Crystal; Space group; Theory; Remark; Result
ThCoGe2; Cmcm; r2SCAN; -; heat of formation -0.64 eV atom⁻¹
Ca4P2O; I-42d; HSE06; -; calculated band gap 1.79 eV
Li2La8Si6O24(O2); P-6; r2SCAN; -; net magnetization 0.00 μ_B/atom
Na2AlWO5F; Imma; r2SCAN; -; volume per atom 12.3 Å^3/atom
IrN6F; Pnma; r2SCAN+rVV10; -; heat of formation -0.18 eV atom⁻¹
NaCuIn2S4; I-42m; PBEsol; -; heat of formation -0.65 eV atom⁻¹
BSb; F-43m; r2SCAN; -; heat of formation 0.30 eV atom⁻¹
Ba3Tb4O9; R32; HSE06; 4f levels left out; calculated band gap 4.69 eV